| Formula | Symmetry | Method | Result |
|---|---|---|---|
| K₃V₂Br₂F₅ | I4/mmm | r2SCAN+U | electron density-of-states effective mass 1.6 m0; CB effective density of states at 300 K 5e+19 per cm³; energy difference from the first conduction band to the next with the same spin 0.13 eV; effective hole mass 36 m0; density of states effective mass of holes 37 m0; effective density of states for holes at T = 300 K 5.7e+21 per cm³ |
| Sr₂Ti₆O₁₁N₂ | Cm | r2SCAN meta-GGA | electron density-of-states effective mass 2.7 m0; CB effective density of states at 300 K 1.1e+20 per cm³; E_CB2 − E_CB1 0.26 eV; effective hole mass 12 m0; density of states effective mass of holes 14 m0; effective density of states for holes at T = 300 K 1.2e+21 per cm³ |
| GaAlTe3 | Cc | r2SCAN+rVV10 | electron density-of-states effective mass 0.40 m0; CB effective density of states at 300 K 6.4e+18 per cm³; E_CB2 − E_CB1 0.43 eV; effective hole mass 0.56 m0; density of states effective mass of holes 1.1 m0; effective density of states for holes at T = 300 K 3e+19 per cm³ |
| Sn₂GeTe₃ | P-3m1 | r2SCAN+rVV10 | electron density-of-states effective mass 1.4 m0; CB effective density of states at 300 K 4.2e+19 per cm³; E_CB2 − E_CB1 0.00 eV; effective hole mass 0.024 m0; density of states effective mass of holes 0.029 m0; effective density of states for holes at T = 300 K 1.2e+17 per cm³ |
| monoclinic Li₂ZrF₆ | P2₁/c | r2SCAN meta-GGA | electron density-of-states effective mass 13 m0; CB effective density of states at 300 K 1.2e+21 per cm³; E_CB2 − E_CB1 0.00 eV; effective hole mass 9.8 m0; density of states effective mass of holes 11 m0; effective density of states for holes at T = 300 K 9.3e+20 per cm³ |
| BiTa3(PO4)6 | R3 | r2SCAN meta-GGA | electron density-of-states effective mass 6.9 m0; CB effective density of states at 300 K 4.6e+20 per cm³; E_CB2 − E_CB1 0.00 eV; effective hole mass 22 m0; density of states effective mass of holes 15 m0; effective density of states for holes at T = 300 K 1.5e+21 per cm³ |
| Cs₂TmLuS₄ | P-3m1 | r2SCAN+rVV10 | electron density-of-states effective mass 1.1 m0; CB effective density of states at 300 K 2.9e+19 per cm³; E_CB2 − E_CB1 0.39 eV; effective hole mass 1.0 m0; density of states effective mass of holes 2.5 m0; effective density of states for holes at T = 300 K 9.7e+19 per cm³ |
| SrCo3(PO4)3 | Imma | r2SCAN+U | electron density-of-states effective mass 2.9 m0; CB effective density of states at 300 K 1.2e+20 per cm³; energy difference from the first conduction band to the next with the same spin 0.22 eV; effective hole mass 4.3 m0; density of states effective mass of holes 3.7 m0; effective density of states for holes at T = 300 K 1.8e+20 per cm³ |
| NaPr(SeO₄)₂ | P-1 | r2SCAN meta-GGA | electron density-of-states effective mass 0.59 m0; CB effective density of states at 300 K 1.1e+19 per cm³; E_CB2 − E_CB1 0.99 eV; effective hole mass 5.8 m0; density of states effective mass of holes 6.3 m0; effective density of states for holes at T = 300 K 4e+20 per cm³ |
| C₁₀H₁₀F₂N₂O₄ | P2₁ | r2SCAN+rVV10 | electron density-of-states effective mass 12 m0; CB effective density of states at 300 K 9.8e+20 per cm³; E_CB2 − E_CB1 0.12 eV; effective hole mass 27 m0; density of states effective mass of holes 21 m0; effective density of states for holes at T = 300 K 2.5e+21 per cm³ |
| Sr2AgN | R3m | r2SCAN+rVV10 | electron density-of-states effective mass 0.23 m0; CB effective density of states at 300 K 2.7e+18 per cm³; E_CB2 − E_CB1 3.98 eV; effective hole mass 0.71 m0; density of states effective mass of holes 3.1 m0; effective density of states for holes at T = 300 K 1.4e+20 per cm³ |
| Cs3Sc2Cl9 | R-3c | r2SCAN+rVV10 | electron density-of-states effective mass 11 m0; CB effective density of states at 300 K 9.4e+20 per cm³; E_CB2 − E_CB1 0.00 eV; effective hole mass 2.9 m0; density of states effective mass of holes 2.4 m0; effective density of states for holes at T = 300 K 9.5e+19 per cm³ |